Computed values

According to r²SCAN, the Be-F pair (Be(Ga)–F(N)) in hexagonal GaN (q = +1) (remark: such values missed their lab check) has an initial-state N 1s core-level binding-energy shift relative to the perfect crystal, averaged over 3 atoms 2.3 Å from the defect center of 0.01 eV, an initial-state N 1s core-level binding-energy shift relative to the perfect crystal, averaged over 2 atoms 3.4 Å from the defect center of 0.59 eV, an initial-state N 1s core-level binding-energy shift relative to the perfect crystal, averaged over 2 atoms 3.9 Å from the defect center of 0.57 eV, a N 1s initial-state CLS (binding-energy scale, perfect-crystal reference) of one atom at a distance of 4.1 Å from the defect centre of 0.57 eV and a N 1s initial-state CLS (binding-energy scale, perfect-crystal reference) of one atom at a distance of 4.2 Å from the defect centre of 0.57 eV.